a lone Rh adatom on an Ni-doped Rh(111) surface (1/4 of top-layer sites substituted) was studied in transition-state theory on r²SCAN+rVV10 with PBEsol's prefactor (remark: not checked against measurements; functionals disagree on its spin; the added element's arrangement is assumed), where its rate per path of hopping in the easiest direction (25 °C) equals 8.3e+07 s⁻¹, its rate per path of hopping in the easiest direction (100 °C) equals 6.7e+08 s⁻¹, its rate per path of hopping in the easiest direction (250 °C) equals 7.3e+09 s⁻¹ and its rate per path of hopping in the easiest direction (400 °C) equals 2.7e+10 s⁻¹.
Within r²SCAN, a Ga atom (bonded to 6 O at 1.85 to 2.31 Å) in amorphous InGaZnO4 of low density (5.53 g/cm³) (defect-free, quenched sample 7) (remark: such values missed their lab check; a learned potential made the glass; the sign means little, as η is near 1) is found to have a quadrupole coupling C_Q of ⁷¹Ga of 30.0 MHz and a field-gradient asymmetry η of 0.98.
the aqueous conversion of [Bi(CH3N5)(OH)(H2O)5]²⁺ (distorted pentagonal bipyramidal, singlet, ligand bound by 1 ring N, protonated at ring N) to [Bi(CH3N5)(OH)(H2O)3]²⁺ (square pyramidal, singlet, ligand bound by 1 ring N, protonated at ring N) (balanced by liquid water; ligand, in any protonation state: 5-aminotetrazolate) was studied in PBE0-D3(BJ)/SMD//B3LYP-D4 with no outer waters (remark: not checked against measurements), where its standard Gibbs energy change at 25 °C equals -8.4 kJ/mol.
Within r²SCAN+rVV10, Ti(OiPr)4 adsorbed on β-Si3N4(0001) with 6.0 OH and 6.0 NH per nm² (molecular adsorption, coverage 0.67 nm⁻²) (remark: the surface is metastable, as it has a lower form) is found to have a shortest hydrogen bond (O-H···O, from the surface's H to the acceptor) of 1.80 Å, a largest change in Ti-O bond length on adsorption of -0.033 Å and a largest change in C-O bond length on adsorption of 0.023 Å.
Within r²SCAN, the N interstitial in α-quartz SiO₂ (charge -1, C1 symmetry, atom: the defect's N, with 1 O and 2 Si as neighbours) is found to have an on-site force constant (stiffest axis, with all other atoms held) of 51.0 eV/Å², an on-site force constant (middle axis, with all other atoms held) of 32.0 eV/Å² and an on-site force constant (softest axis, with all other atoms held) of 6.78 eV/Å².
Within GGA-PBEsol, interstitial Si in ZrSi in Cmcm (remark: not checked against measurements) is found to have an effective formation energy (stoichiometric crystal at 300 °C) of 4.43 eV.
Within r²SCAN, a free-standing 0.65 nm diameter [100] nanowire of CoSi in P2₁3 (modeled as a periodic Co₇Si₇ cell of 14 atoms) (remark: partly reconstructed from the ideal cut; magnetic here, unlike the bulk, perhaps spuriously) is found to have a density of states at the Fermi level of 0.269 states/(eV atom).
Within optB88-vdW//r²SCAN+rVV10, the reaction Ru(EtCp)2 → C14H17Ru* + H* (by C-H scission; Ru(EtCp)2 = bis(ethylcyclopentadienyl)ruthenium) at a full inhibitor layer of acetic acid (bound by AcOH → C2H3O2* + ½ H2; 7.6 per nm²), less one molecule per cell, on clean Ru(0001) surface (1.57 nm² supercell) (remark: not checked against measurements) is found to have a transition-state energy (relative to the separated reactants) of 0.58 eV, an activation barrier (from the adsorbed state) of 1.39 eV, a shift of the transition-state energy by the inhibitor (inhibited less uninhibited surface, each at its best site) of 2.26 eV and a reaction energy (from the separated reactants to the adsorbed products) of 0.11 eV.
Within rev-vdW-DF2, the band of the Ge-H stretch of GeH bonded to B, Ge and two Si (one mode per cell) at the reacting site after the step BH3(g) → BH2* + H* (at the two atoms of one dimer (bare Ge and bare Ge)) on clean Si(001)-(2×1) surface (cell area 2.4 nm²) (remark: not checked against measurements; the product may have lower forms) is found to have an infrared intensity (per cell, field normal to the surface) of 10 km/mol.
cadmium-doped P6₃mc GaN with 2.08% substitution on the gallium sublattice (9.2×10²⁰ dopant atoms/cm³) (periodic dopants in the neutral charge state, lattice vectors of the r2SCAN-relaxed undoped host, spin-orbit effects omitted) was studied in TASK on r²SCAN geometries (remark: the same calculation in HSE06 missed its lab check), where its calculated change in the band gap on doping (between the host-like band edges) equals -0.085 eV.
Within ωB97M-V//ωB97X-D3(BJ), the gas-phase dissociation BMe2(NEtMe)⁺ → BMe(NEtMe)⁺ + CH3 (remark: not checked against measurements) is found to have a dissociation energy at 0 K of 1.52 eV.
a Ga₂S₃ monolayer in the α-In₂Se₃ structural family (at +4% biaxial strain, in a form with sixfold metals and the middle anion moved along a lattice vector, on the polar form's lattice) was studied in GGA-PBEsol (remark: not checked against measurements), where its energy relative to the polar form equals 61.66 meV per 5-atom cell.
Within r²SCAN + T-matrix, Ga replacing Si in zinc-blende Ge₀.₅Si₀.₅ (ordered structure, -1 charge state) (remark: not checked against measurements; the real, disordered material conducts heat much less well) is found to have a resonant phonon-scattering frequency of 2.4 THz.
Within ωB97X-D3(BJ), gaseous SiI4 (name: silicon tetraiodide) is found to have a Si-I distance (center to ligand) of 2.399 Å, a smallest I-Si-I angle of 109 degrees and a largest I-Si-I angle of 110 degrees.
Zn segregated at the Σ9 (221)[1-10] symmetric tilt grain boundary in bcc Mo (solute coverage of one atom per 0.89 nm²) was studied in r²SCAN (remark: only its sign was checked against measurements), where its Rice-Wang change in the work of separation per solute atom (negative if embrittling) (solute at its most stable site on either fracture surface) equals -0.58 eV and its change in the work of separation per area (solute at its most stable site on either fracture surface) equals -0.10 J/m².
Ag substituting for Al at the Σ5 (310)[001] symmetric tilt grain boundary in CsCl-type RuAl (one solute atom per 0.84 nm²) was studied in GGA-PBEsol (remark: not checked against measurements), where its Rice-Wang change in the work of separation per solute atom (negative if embrittling) (solute left where the cleavage finds it) equals 0.00 eV.
The reaction Hf(NMe2)4 → HfC8H24N4(H)* (in which the surface's O-H bond parts, with what it took from the surface in brackets; Hf(NMe2)4 = tetrakis(dimethylamido)hafnium) at a full inhibitor layer of bis(dimethylamino)dimethylsilane (bound by SiMe2(NMe2)2 + H* → SiC4H12N* + C2H7N; 1.7 per nm²) on OH-terminated amorphous HfO₂ (6.7 OH nm⁻²) (1.19 nm² supercell) was studied in r²SCAN+rVV10 (remark: not checked against measurements; one patch of a glass that a learned potential made), where its transition-state energy (relative to the separated reactants) equals -0.30 eV, its activation barrier (from the adsorbed state) equals 0.60 eV and its shift of the transition-state energy by the inhibitor (inhibited less uninhibited surface, each at its best site) equals 2.15 eV.
Within r²SCAN, the Cl-P pair (Cl on Cu's site and P on Cu's site) in Cu in Fm-3m (supercell of 108 sites, pair distance 3.65 Å, ideal sites 3.57 Å apart, 4 shared host neighbours) is found to have a change in the relaxation volume on pairing of 0.1 Å³, a largest displacement of a host atom of 0.10 Å, a Bader charge of Cl of -0.61 e, a shortest Cl-Cu distance of 2.55 Å, a displacement of Cl off the lattice site of 0.11 Å and a Bader charge of P of -0.60 e.
an overlayer of F atoms on the mixed Si/Ti termination of C54-type TiSi₂(131) (axes chosen so that a < b < c) (surface cell area 1.11 nm²) was studied in harmonic free energies on optB88-vdW//rev-vdW-DF2 (remark: not checked against measurements; rough, and ignores reactions; a lower bound, as no denser layer was counted), where its equilibrium coverage (200 °C, under 10 Pa of F2) equals 18.1 per nm², its equilibrium coverage (300 °C, under 10 Pa of F2) equals 18.1 per nm² and its equilibrium coverage (400 °C, under 10 Pa of F2) equals 18.1 per nm².
An O atom (bonded to 1 Si at 1.64 Å and 2 Hf at 2.12 to 2.31 Å; 2.6 Å from the defect's centre; 0.2 Å into the amorphous SiO2 from the interface) at interstitial H (charge -1; 0.5 Å into the amorphous SiO2 from the interface) in a stack of a-HfO₂-coated a-SiO₂ was studied in PBEsol ΔSCF on HSE06 geometries (remark: atoms' shifts narrowly missed their lab check; one small model of the interface; includes a wider rearrangement of the stack; includes this model's interface dipole), where its core-level O 1s binding-energy shift (relative to the mean line inside the amorphous HfO2 without the defect) equals 0.68 eV, its initial-state part of the O 1s shift (relative to the mean line inside the amorphous HfO2 without the defect) equals 0.07 eV and its final-state (screening) part of the O 1s shift (relative to the mean line inside the amorphous HfO2 without the defect) equals 0.61 eV.
An O atom (bonded to 2 In and 1 Ga; 3.04 Å from the defect) at interstitial H (charge +1; as a hydroxyl; nearest metals Ga at 2.4 Å, In at 2.6 Å, In at 2.7 Å, In at 2.9 Å and In at 3.0 Å) in In-Ga-Zn oxide (amorphous, 1:2:1 metal atomic ratio) was studied in r²SCAN (remark: not checked against measurements; a learned potential made the glass; without the cell's charged background, about 0.2 eV higher per unit of positive charge; with the core hole its sign may differ), where its initial-state O 1s binding-energy shift (relative to its element's mean in the defect-free film) equals -0.46 eV and its initial-state O 1s binding-energy shift (relative to the same atom without the defect) equals -0.09 eV.
a w-ZnO(0001) capacitor (Rh(111) electrodes, shorted, V = 0) (8 cation layers thick, fcc Rh strained to match the film, abrupt interfaces, single domain) was studied in PBEsol with a finer k-mesh on r²SCAN+rVV10 geometries (remark: the same calculation in r2SCAN+rVV10 missed its lab check; carriers spilled into the film in r2SCAN+rVV10, so barriers and fields reflect a pinned band edge, not the interface; includes any change in the interface's bonding), where its change in the electron barrier on polarization switching (pointing away from the electrode minus toward it) equals -0.63 eV.
Within rev-vdW-DF2 on r²SCAN+rVV10 geometries, one Ar atom on free-standing monolayer h-BN with a six-atom hole (one ring) whose 6 rim atoms each carry one H (remark: r2SCAN+rVV10 missed its lab check on the few such cases measured) is found to have an adsorption energy (in its physisorption well, negative if bound) of -0.096 eV.
Within ωB97M-V//PBE0-D3(BJ), the gas-phase reaction SiCl3I → SiCl3 + I is found to have a bond dissociation enthalpy at 298 K of 294.8 kJ/mol, a Gibbs energy of reaction at 298 K and 1 bar of 254 kJ/mol, a Gibbs energy of reaction at 500 K and 1 bar of 225 kJ/mol and a Gibbs energy of reaction at 700 K and 1 bar of 197 kJ/mol.